First-principles data

monoclinic Ir2RhVTaMgSb3 [Cm, monoclinic] by r²SCAN -> G 66 GPa, Young's modulus 175 GPa
Ba2HfNbO6 [Fm-3m] by r2SCAN+rVV10 -> G 100 GPa, Young's modulus 255 GPa
Zr2AsTe [P63/mmc] by r²SCAN -> magnetic moment per atom 0.00 μ_B/atom
CoAl(BO3)2 [R-3] by r²SCAN -> G 155 GPa, Young's modulus 381 GPa
Cu2GaBS4 [Pna21], (110) surface by r²SCAN -> ionization energy 5.22 eV
orthorhombic MgAg2SiS4 [Pmn2_1, orthorhombic], carriers: holes, per-atom: 0.1 by r²SCAN -> SC transition temperature (r2SCAN, hole-doped, 0.1 h⁺/atom) 0.5 K, anisotropic Tc at a doping of 0.1 holes per atom (r2SCAN) 0.6 K, EPC constant λ at a p-type doping level of 0.1 holes/atom (r2SCAN) 0.44, r2SCAN logarithmically averaged phonon energy ħω_log at a doping of 0.1 holes per atom 8.7 meV
trigonal Pt3As2Se9 [P31m, trigonal] by r2SCAN+D4 -> ρ_calc 6.70 g/cm3
hexagonal indium monosulfide [P6_3/mmc, hexagonal] by HSE06 -> calculated Eg 1.76 eV [expt.: InS (β, orthorhombic, Pnnm): band gap = 2.07 eV (indirect)]
δ3-molybdenum mononitride by r2SCAN+rVV10 -> median-to-maximum ratio of the plasma frequencies along the three principal axes 0.95, solar absorptance of a flat surface 38 %, light transmittance τv of a layer of thickness 10 nm under daylight illumination 24 %, −ε1/ε2 at 633 nm 0.18, R at 633 nm 58 %, difference in reflectivity between polarization directions at a wavelength of 633 nm 14 points
monoclinic Bi7TaH2 [C2/m, monoclinic] by GGA-PBEsol -> bulk modulus 38 GPa
rhombohedral ScMoB2O6 [R-3, rhombohedral], temperature: 300 by Boltzmann equation in r2SCAN+U (remark: without scattering by spins) -> κl,avg at room temperature from r²SCAN+U 22.8 W/(m K), minimum over directions of the lattice thermal conductivity κl at room temperature from Boltzmann transport using r2SCAN with a Hubbard U correction 19.07 W/(m K), ratio of maximum to minimum directional lattice thermal conductivity at room temperature from the Boltzmann transport equation with r2SCAN+U 1.29
Zr4Pt2N [Fd-3m] by r²SCAN -> magnetic moment per atom 0.00 μ_B/atom